- the aqueous oxidation of the Si-Ge bond of Si(GeH3)2(OH)-GeH3 (a cluster model of SiGe) by H2SO5, 3 further explicit waters, etchant at 1 mol/L, its parts already together, multistep oxidation: ωB97M-V/SMD//B3LYP-D4 (remark: this method missed its lab check; ωB97M-V's barriers for Ge and SiGe are far above those from measured etch rates) gas-phase electronic part of the Gibbs energy barrier at 25 °C -1.3 kJ/mol, continuum solvation part of the Gibbs energy barrier at 25 °C 39.4 kJ/mol, zero-point part of the Gibbs energy barrier at 25 °C -8.0 kJ/mol, thermal enthalpy part of the Gibbs energy barrier at 25 °C 1.7 kJ/mol, entropic (-TΔS) part of the Gibbs energy barrier at 25 °C 50.8 kJ/mol
- acid hydrolysis of the Si–N bond in the silicon nitride cluster model SiF₃-NHSiH₃ by H₃O⁺ in aqueous solution, no further explicit solvent waters, etchant at 1 M, associative pathway: ωB97M-V/SMD//B3LYP-D4 (remark: this method missed its lab check; with so few waters the barrier may be far off; ωB97M-V's Si-N barriers are far below those from measured etch rates) gas-phase electronic part of the Gibbs energy barrier at 25 °C 130.9 kJ/mol, continuum solvation part of the Gibbs energy barrier at 25 °C -27.8 kJ/mol, zero-point part of the Gibbs energy barrier at 25 °C -9.9 kJ/mol, thermal enthalpy part of the Gibbs energy barrier at 25 °C 0.8 kJ/mol, entropic (-TΔS) part of the Gibbs energy barrier at 25 °C -3.2 kJ/mol